Calculated properties

RPBE at r2SCAN's lattice predicts that the F_O defect in α-quartz silicon(IV) oxide in P3221, No. 154 (charge +1, C1 symmetry, atom: the defect's F, with 2 Si as neighbours) has an Einstein frequency along the stiffest axis (all other atoms fixed) of 502 cm⁻¹.